Calculated properties

Calculations on the (110) surface of CdO (space group I4/mcm) (10.8 Å film) with OFR2 yield an ionization potential of 4.75 eV.

Calculations on a neutral Ar interstitial in Ba4ZnAl (space group P4/mmm) (24-atom cell) with HSE yield an electronic density of states near the Fermi level (within about 0.4 eV) of 0.721 states/eV per atom.